Computed values

According to PBEsol, CoPd3Zr2Si4 (C222) has a magnetization M of 0.08 Bohr magnetons per atom.

At the HSE12s level, a (101)-cut slab of Zr6C2N (thickness ≈ 10 Å, indexed as {301} in the underlying tetragonal cell) (remark: doubtful: this k-mesh is coarse for a metal) shows an electron work function of 3.15 eV.

At the v2-sregTM level, Ca4RhPd3 (P4/mmm, No. 123) shows an electronic density of states near the Fermi level (within about 0.4 eV) of 0.398 states/eV per atom.

According to HSE06, a neutral Mg vacancy (VMg) (site 5 of 5) in Mg12InSn3 (P4/mmm, No. 123) (32-atom supercell) (remark: doubtful) has an electronic density of states near the Fermi level (within about 0.4 eV) of 0.309 states/eV per atom.

According to r2SCAN, Li5CuO4 (C2/m, No. 12) has a ΔE_f of -1.72 eV atom⁻¹.

At the BEEF-vdW level, LiAuS2 (C2/m, No. 12) (remark: doubtful: the gap is so narrow that the bands may be crossed or inverted) shows a calculated bandgap energy of 0.14 eV.

According to r2SCAN, a (100)-oriented TlNiO3 surface (Pnma, No. 62) (slab thickness = 10.6 Å) has a surface energy σ of 1.17 J/m².

According to HSE06, a Pb substitutional on In (PbIn) (site 1 of 2) in In4GaAl3Sb8 (R3m, No. 160) (on 1 of 8 sublattice sites) (remark: doubtful: it includes the strain energy of another functional's geometry) has a substitutional energy of 1.27 eV.

According to HSE06, a P substitutional on As (PAs) (site 2 of 4) in Ga6AlAs4Sb3 (P1, No. 1) (on 1 of 8 sublattice sites) has a substitutional energy of 0.03 eV.

According to rVV10, HfZrTaTeSe5 (Cm, No. 8) has a ΔE_f of -0.99 eV atom⁻¹.

At the optPBE-vdW level, Au substituting for Pd in PdNi7 (Fm-3m) (1 in 4) shows an electronic density of states near the Fermi level (within about 0.4 eV) of 1.519 states/eV per atom and a largest on-site spin moment of 0.672 Bohr magnetons.

At the N12 level, NbVSi (Pnma, No. 62) (remark: doubtful: it includes the strain energy of another functional's geometry) shows a ΔE_f of -0.83 eV atom⁻¹.

According to MACE-MPA-0 (machine-learned potential), a neutral Se vacancy (site 1 of 2) in Cd5ZnS2Se4 (P31m) (36-atom cell, from the pure elements) has a formation energy of 2.70 eV.

According to r2SCAN, a (10-10)-oriented La3CoAl3Si2 surface (P-62m, No. 189) (slab thickness = 18.4 Å) has a surface energy σ of 1.04 J/m².

According to HSEsol+SOC, a (111)-cut slab of Ti3Te (t ≈ 7 Å, outermost Ti atoms replaced with Sn) has an electronic density of states near the Fermi level (within about 0.2 eV) of 0.569 states/eV per atom.

According to RS-DDH, orthorhombic CaGe2O5 has a calculated largest E_g near the Fermi energy of 5.870 eV and a calculated E_LUMO − E_HOMO of 5.870 eV.

According to PET-OMat-S (machine-learned potential), the (10-10) surface of NaYTl2Cl6 (R-3) (8.7 Å film) has a surface energy σ of 0.21 J/m².

According to rev-vdW-DF2, a (110)-oriented Ba2Se3 surface (I41md, No. 109) (slab thickness = 6.4 Å) has a valence band maximum below the vacuum level of 4.22 eV.

At the r2SCAN level, a neutral Cu vacancy (VCu) in ScCuIn (P63/mmc, No. 194) (36-atom supercell) shows a mean radial displacement of the defect's first coordination shell (positive outward) of -0.105 Å and a maximum host-atom displacement of 0.197 Å.

At the PBEsol+D3 level, a Bi substitutional on Te (BiTe) in a sheet of Si2Te (on 1 of 8 sublattice sites) (remark: doubtful) shows an electron work function of 3.86 eV.

According to PBEsol, a neutral Rh vacancy (VRh) in RhPO5 (C2/c, No. 15) (28-atom simulation cell, with respect to the elemental phases) has a formation energy of 7.58 eV.

According to HSE06, a (010)-oriented Fe2PtNi4 surface (Cm, No. 8) (slab thickness = 6.4 Å) has a magnetization M of 1.47 Bohr magnetons per atom.

According to HSE06, a neutral Ti vacancy (VTi) (next to 6 N) in Ti3CN2 (P4/nmm, No. 129) (48-atom supercell) has an electronic density of states near the Fermi level (within about 0.4 eV) of 0.227 states/eV per atom.

At the HISS level, In2TiF6 (C2/m, No. 12) shows a calculated largest E_g near the Fermi energy of 2.418 eV and a calculated E_LUMO − E_HOMO of 2.418 eV.